r2SCAN run on GaN (gallium nitride) [P6₃mc], Frank–Shockley partial dislocation, Burgers vector 1/6⟨2-203⟩, line along ⟨11-20⟩, fault plane (0001), core structure: 5/7 ring, with every atom fourfold, dipole array with cores 16 Å apart (remark: not checked against measurements) finished: smallest Ga-N bond distance at the N core of the dislocation = 1.86 Å, max. Ga-N bond length, N core = 2.09 Å, homonuclear N-N bond length, N core = 1.53 Å